First-principles data

Formula  Symmetry  Case  observed  Method  Result
titanium orthosilicate  C2, No. 5  -  -  PBEsol  lowest Γ-point phonon frequency excluding acoustic modes (imaginary reported as negative) 29.23 cm^-1
CdAg₂GeSe₄  I-42m, No. 121  -  -  r2SCAN  lowest Γ-point phonon frequency excluding acoustic modes (imaginary reported as negative) 26.07 cm^-1
wurtzite lithium chloride  -  uniaxial strain ∥ [0001]: +0.8%  unstrained LiCl (Fm-3m): electronic permittivity 2.79 (square of refractive index)  PBE  lowest Γ-point phonon frequency excluding acoustic modes (imaginary reported as negative) 72.91 cm^-1; average high-frequency dielectric constant 2.454
Ge₂Si  I-4m2, No. 119  (001)-plane biaxial strain: +1%  -  PBEsol  lowest Γ-point phonon frequency excluding acoustic modes (imaginary reported as negative) 79.46 cm^-1
FePI  Pmn2₁, No. 31  -  -  r2SCAN  lowest Γ-point phonon frequency excluding acoustic modes (imaginary reported as negative) 104.0 cm^-1
CdHgSTe  P3m1  -0.5% uniaxial strain along [0001]  -  SevenNet-0+D3(BJ) (machine-learned potential)  lowest Γ-point phonon frequency excluding acoustic modes (imaginary reported as negative) 22.43 cm^-1
ordered Ti₀.₅Hf₀.₅O₂  Pmma, No. 51  -  Ti0.5Hf0.5O2 (orthorhombic, Pbcn): refractive index 2.2 (film, at 550 nm, annealed, XPS Hf:Ti 0.38:0.62)  PBE  lowest Γ-point phonon frequency excluding acoustic modes (imaginary reported as negative) 12.60 cm^-1; average high-frequency dielectric constant 2.715; long-wavelength refractive index n∞ averaged over polarisation directions 1.648
YCuOS  Pmm2  +2.4% biaxial strain in the (001) plane  -  PBE  lowest Γ-point phonon frequency excluding acoustic modes (imaginary reported as negative) 76.72 cm^-1
AlIn₅Sb₆  Cm, No. 8  -  -  PBE  lowest Γ-point phonon frequency excluding acoustic modes (imaginary reported as negative) 30.79 cm^-1
ordered Nb₀.₇₅Ta₀.₂₅N  Pm-3m, No. 221  -  -  MACE-MPA-0 (machine-learned potential)  lowest Γ-point phonon frequency excluding acoustic modes (imaginary reported as negative) -186.3 cm^-1
CoTiLa₂S₆  Fm-3m, No. 225  -  -  SevenNet-l3i5 (machine-learned potential)  lowest Γ-point phonon frequency excluding acoustic modes (imaginary reported as negative) -145.0 cm^-1
zinc-blende aluminium phosphide  F-43m, No. 216  (001)-plane biaxial strain: +0.75%  -  r2SCAN  lowest Γ-point phonon frequency excluding acoustic modes (imaginary reported as negative) 433.3 cm^-1
NbBiSn₂O₆  Pmm2, No. 25  -  -  MACE-MPA-0 (machine-learned potential)  lowest Γ-point phonon frequency excluding acoustic modes (imaginary reported as negative) -185.1 cm^-1
BiSbS₂I₂  Pmn2₁, No. 31  +1.5% strain along the [100] axis, no transverse cell relaxation  -  PBE+D3(BJ)  lowest Γ-point phonon frequency excluding acoustic modes (imaginary reported as negative) 27.70 cm^-1
GaIn₂As₃  P3m1, No. 156  (0001)-plane biaxial strain: +4.5%  -  PBE  lowest Γ-point phonon frequency excluding acoustic modes (imaginary reported as negative) 40.12 cm^-1
4H-silicon carbide  -  at 4 GPa  SiC (4H, P63mc) at ambient pressure: electronic permittivity 6.56 (in the basal plane)  PBEsol  lowest Γ-point phonon frequency excluding acoustic modes (imaginary reported as negative) 188.4 cm^-1; average high-frequency dielectric constant 7.138
wurtzite indium(III) nitride  P6₃mc, No. 186  (0001)-plane biaxial strain: +2%  -  PBE+D3  lowest Γ-point phonon frequency excluding acoustic modes (imaginary reported as negative) 76.87 cm^-1
SnPbNa₂O₄  P-6m2, No. 187  -  -  SevenNet-l3i5 (machine-learned potential)  lowest Γ-point phonon frequency excluding acoustic modes (imaginary reported as negative) 55.49 cm^-1
aluminum oxide  R3m, No. 160  uniaxial strain ∥ [0001]: +1.2%  -  PBEsol  lowest Γ-point phonon frequency excluding acoustic modes (imaginary reported as negative) 224.1 cm^-1
BC8 silicon  -  (001)-plane biaxial strain: +2%  -  PET-OMAD-S (machine-learned potential)  lowest Γ-point phonon frequency excluding acoustic modes (imaginary reported as negative) 124.5 cm^-1
ordered Hg₀.₅Zn₀.₅S  P3m1, No. 156  -3.6% equibiaxial strain in (0001), other strain components zero  -  PBEsol  lowest Γ-point phonon frequency excluding acoustic modes (imaginary reported as negative) 25.41 cm^-1
ordered HfSi₀.₅Ge₀.₅  Pmmm, No. 47  -  -  PBE  lowest Γ-point phonon frequency excluding acoustic modes (imaginary reported as negative) 73.01 cm^-1
2H-tungsten diselenide  -  uniaxial strain ∥ [1-100]: -1.6%  -  vdW-DF-cx  lowest Γ-point phonon frequency excluding acoustic modes (imaginary reported as negative) 20.97 cm^-1
ε-indium monoselenide  P-6m2, No. 187  (0001)-plane biaxial strain: +1%  -  PBE+D3(BJ)  lowest Γ-point phonon frequency excluding acoustic modes (imaginary reported as negative) 20.55 cm^-1
MoSi₂C₃  P6₃mc, No. 186  -  -  PET-OMat-S (machine-learned potential)  lowest Γ-point phonon frequency excluding acoustic modes (imaginary reported as negative) 63.39 cm^-1
BaTiO3  Amm2  at 5 GPa  BaTiO3 (P4mm) at ambient pressure: electronic permittivity 5.8 (from n squared); BaTiO3 (orthorhombic, Amm2) at ambient pressure: refractive index 2.395 (at 589 nm, least principal value)  PBEsol  lowest Γ-point phonon frequency excluding acoustic modes (imaginary reported as negative) -49.45 cm^-1; average high-frequency dielectric constant 6.464; long-wavelength refractive index n∞ averaged over polarisation directions 2.542
alpha-alane  -  at 1.5 GPa  -  WC  lowest Γ-point phonon frequency excluding acoustic modes (imaginary reported as negative) 275.2 cm^-1
Al₃AsSb₂  P3m1, No. 156  -  -  PBEsol  lowest Γ-point phonon frequency excluding acoustic modes (imaginary reported as negative) 44.77 cm^-1
rutile stannic oxide  -  (110)-plane biaxial strain: +1.5%  -  rigid-ion Morse (force field)  lowest Γ-point phonon frequency excluding acoustic modes (imaginary reported as negative) 168.0 cm^-1
Mg₃AsH₃  Pm-3m, No. 221  -  -  PBEsol  lowest Γ-point phonon frequency excluding acoustic modes (imaginary reported as negative) -284.3 cm^-1; average high-frequency dielectric constant 6.220
SnSiC2  R3m  +2.4% biaxial strain in the (0001) plane, other dimensions held  -  PET-OMAD-S (machine-learned potential)  lowest Γ-point phonon frequency excluding acoustic modes (imaginary reported as negative) 168.9 cm^-1
PdCaBr₆  R-3, No. 148  -  -  PET-MAD-S 1.6 (machine-learned potential)  lowest Γ-point phonon frequency excluding acoustic modes (imaginary reported as negative) 59.36 cm^-1